{"compound": "RuTiK2F6", "space_group": "Fm-3m, cubic", "method": "DFT-PBEsol", "remark": "doubtful", "V/N [A^3/atom]": 15.5}
{"compound": "V2NbSi6", "space_group": "C222, orthorhombic", "method": "WC", "average DOS within approximately ±0.2 eV of the Fermi level [states/eV per atom]": 0.502}
{"compound": "Mo2ReS5Te", "space_group": "Cm, monoclinic", "method": "r2SCAN+D3(BJ)", "mean Mo–neighbor distance (6 nearest neighbors) [Å]": 2.460, "mean Re–neighbor distance (6 nearest neighbors) [Å]": 2.438}
{"compound": "Cd2HgMnS4", "space_group": "R3m", "method": "hybrid DFT (HSE06)", "remark": "not the ground state", "largest local spin magnetic moment μ_spin [μB]": 4.438}
{"compound": "AlAu", "space_group": "P6_3/mmc, hexagonal", "method": "DFT (r2SCAN)", "V/N [A^3/atom]": 18.3}
{"compound": "VCu2", "space_group": "Cmcm", "method": "rev-vdW-DF2", "average DOS within approximately ±0.4 eV of the Fermi level [states/eV per atom]": 0.916}
{"compound": "Zr2Zn3Cs2S8", "space_group": "P-1, triclinic", "method": "DFT-PBEsol", "frequency of the lowest Γ-point optical mode (negative values denote imaginary frequencies) [1/cm]": 19.19, "mean high-frequency relative permittivity": 5.813, "n_∞ (orientational average)": 2.411}
{"compound": "Mo5Al", "space_group": "Cmmm", "method": "DFT-PBEsol", "remark": "without LO-TO splitting", "ω_max(Γ) [1/cm]": 361}
{"compound": "AgTmSe2", "space_group": "P-42_1m, tetragonal", "method": "hybrid DFT (HSE06)", "remark": "doubtful", "theoretical band gap E_g [eV]": 1.43}
{"compound": "K2N2F", "space_group": "C2/m, monoclinic", "method": "PET-MAD-S 1.6 (machine-learned potential)", "V/N [A^3/atom]": 18.2}
{"compound": "Na2Rb4PAs", "space_group": "P-6m2, hexagonal", "system": "at the lattice parameters of K4Na2PAs", "method": "DFT (r2SCAN)", "theoretical band gap E_g [eV]": 0.82}
{"compound": "Sn2Ge3S2Se3", "space_group": "R3m, rhombohedral", "system": "-0.75% uniaxial strain parallel to [0001]", "method": "MACE-MPA-0 (machine-learned potential)", "V/N [A^3/atom]": 24.4}
{"compound": "V3Hf3C5N", "space_group": "P4/mmm, tetragonal", "method": "DFT (r2SCAN)", "average DOS within approximately ±0.4 eV of the Fermi level [states/eV per atom]": 0.424, "largest local spin magnetic moment μ_spin [μB]": 1.365}
{"compound": "Al2NiMo", "space_group": "Fm-3m, cubic", "method": "BEEF-vdW", "enthalpy of formation [eV per atom]": -0.23}
{"compound": "W3Ta5N8", "space_group": "C2/m, monoclinic", "method": "DFT-PBEsol", "polycrystalline longitudinal sound velocity [km/s]": 6.404, "transverse sound velocity v_t of the polycrystalline aggregate [km/s]": 3.595, "elastic Debye temperature θ_D [K]": 547.0}
{"compound": "HfLa2CaO6", "space_group": "R3, rhombohedral", "method": "DFT-PBEsol", "V/N [A^3/atom]": 14.6}